Simulation summary

crystal & case & functional & remark & result \\
\hline
isolated neutral Nb–Nb atom pair & most stable electronic state found, E = 0 for the dissociated atoms & scalar-relativistic PBE0 & not checked against measurements & E$_{int}$ at R = 1.3 Å 36.66 eV; E$_{int}$ at R = 1.4 Å 19.61 eV; E$_{int}$ at R = 1.5 Å 9.196 eV; E$_{int}$ at R = 1.6 Å 3.103 eV; E$_{int}$ at R = 1.8 Å -2.212 eV; E$_{int}$ at R = 2 Å -3.283 eV \\
isolated neutral H–Ti atom pair & most stable electronic state found, E = 0 for the dissociated atoms & scalar-relativistic MP2 & not checked against measurements & E$_{int}$ at R = 1.2 Å 0.907 eV; E$_{int}$ at R = 1.4 Å -1.003 eV \\
isolated neutral Ru–Cs atom pair & most stable electronic state found, E = 0 for the dissociated atoms & scalar-relativistic LDA & not checked against measurements & E$_{int}$ at R = 1.4 Å 43.21 eV; E$_{int}$ at R = 1.5 Å 26.77 eV; E$_{int}$ at R = 1.6 Å 15.78 eV; E$_{int}$ at R = 1.8 Å 3.999 eV; E$_{int}$ at R = 2 Å -0.605 eV; E$_{int}$ at R = 2.2 Å -1.999 eV \\
isolated neutral K–Zn atom pair & most stable electronic state found, E = 0 for the dissociated atoms & scalar-relativistic Hartree-Fock & not checked against measurements & E$_{int}$ at R = 3 Å 0.473 eV; E$_{int}$ at R = 3.25 Å 0.267 eV \\
isolated neutral Ge–Ge atom pair & most stable electronic state found, E = 0 for the dissociated atoms & scalar-relativistic ωB97M-V & not checked against measurements & E$_{int}$ at R = 0.6 Å 899.7 eV; E$_{int}$ at R = 0.7 Å 529.5 eV; E$_{int}$ at R = 0.8 Å 298.4 eV; E$_{int}$ at R = 0.9 Å 172.0 eV; E$_{int}$ at R = 1 Å 103.0 eV; E$_{int}$ at R = 1.1 Å 63.54 eV \\
an isolated pair of neutral V and Kr atoms & lowest electronic state found, relative to the separate atoms & scalar-relativistic CCSD(T) & not checked against measurements & E$_{int}$ at R = 2.8 Å 0.316 eV; E$_{int}$ at R = 3 Å 0.221 eV \\
isolated neutral Ag–I atom pair & most stable electronic state found, E = 0 for the dissociated atoms & scalar-relativistic LDA & not checked against measurements & E$_{int}$ at R = 2.4 Å -3.194 eV \\
isolated neutral Si–La atom pair & most stable electronic state found, E = 0 for the dissociated atoms & scalar-relativistic r²SCAN & not checked against measurements & E$_{int}$ at R = 0.6 Å 822.6 eV; E$_{int}$ at R = 0.7 Å 493.7 eV; E$_{int}$ at R = 0.8 Å 310.9 eV; E$_{int}$ at R = 0.9 Å 208.2 eV \\